{"formula": "*Rh(CH2CHCH2)3 + *H → *Rh(CH2CHCH2)2 + *CH3CHCH2 on Rh(100)", "xc": "optB88-vdW//rev-vdW-DF2", "remark": "the same calculation in rev-vdW-DF2 missed its lab check; a bond is so stretched that an adsorbate may be little more than its pieces; the saddle is only one stage's, and another may be higher; the barrier may be far too high, as the path may not begin at the reactant's lowest pose; the path may not begin at the reactant's pose; DFT didn't follow the whole path; the saddle is mainly another motion than the bond's breaking", "activation barrier from the separately adsorbed reactants [eV]": 1.15}
{"formula": "reaction Ru(EtCp)2* + O* → Ru(EtCp)* + cyclo[C(CH2CH3)(O)CHCHCHCH]* on Ru(0001) precovered with 7.5 O per nm²", "case": "surface cell area 1.59 nm²", "xc": "rev-vdW-DF2", "remark": "this method missed its lab check on clean surfaces' barriers; the path may rise further; only an estimate, as no saddle converged", "activation barrier from the separately adsorbed reactants [eV]": 1.45}